{"compound": "As2 O7 Si1", "space_group": "P63/m", "method": "r2SCAN", "electron effective mass m* [m_0]": 0.56}
{"compound": "Mo2 O8 Sn1 W1", "space_group": "Cm", "system": "temperature: 300", "method": "HSE06", "phonon thermal conductivity along c at 300 K from Boltzmann transport calculations with the HSE06 hybrid functional [W m-1 K-1]": 17.18}
{"compound": "Cl6 K2 Th1", "space_group": "P-62m", "method": "r2SCAN+rVV10", "formation energy per atom [eV per atom]": -2.50}
{"compound": "Pd6 Sb2 Si1", "space_group": "P-62m", "method": "r2SCAN", "net magnetic moment μ [μB/atom]": 0.00}
{"compound": "As1 Cd2 Sb1", "space_group": "Pca21", "system": "(100) facet", "method": "r2SCAN+rVV10", "γ_surf [J/m²]": 0.62}
{"compound": "Cs1 Ga2 Na1 Sb8", "space_group": "Pmn21", "system": "temperature: 300", "method": "Boltzmann equation in PET-MAD, on a structure that the potential relaxed and DFT didn't", "orientationally averaged κ_ph at T = 300 K from the BTE with MLIP force constants [W m-1 K-1]": 0.31, "κ_ph at 300 K along the most thermally conductive direction, from the BTE using a machine learning potential (MLP) [W m-1 K-1]": 0.52, "min. principal κ_L (300 K, BTE, MLIP) [W m-1 K-1]": 0.20, "κ_L,max/κ_L,min at 300 K (MLIP, BTE)": 2.53, "orientation-averaged phonon thermal conductivity at 300 K excluding phonon-isotope scattering (BTE with MLIP force constants) [W m-1 K-1]": 0.31, "phonon ⟨Γ/ω⟩ at 300 K (MLIP, BTE) [%]": 7.87}
{"compound": "BaCaMgTe3", "space_group": "R3m", "method": "Meep, on r2SCAN with the gap of HSE06", "zone efficiency of a planar lens at 532 nm [%]": 62}
{"compound": "Ca4 Sn1 Te5", "space_group": "C2/m", "method": "r2SCAN+rVV10", "formation energy per atom [eV per atom]": -1.58}